Calculated properties

Task: estimate the DFT (r2SCAN) result for the 11 O atoms (those within 4 Å of the defect) at an O vacancy holding one H (charge -1; as H on metal; the missing O was bonded to 1 Ga and 2 Zn; nearest metals Ga at 1.8 Å, Zn at 2.1 Å, In at 2.5 Å, Zn at 3.0 Å and Zn at 3.4 Å) in InGaZnO4 in the amorphous phase (remark: not checked against measurements; a learned potential made the glass; metals trap two of the electrons, and in HSE06 such forms are almost never as stable as charge +1; includes a lasting rearrangement of the glass; without the cell's charged background, about 0.2 eV higher per unit of positive charge).
Answer: average defect-induced change in the initial-state O 1s binding energy of the same atoms 0.15 eV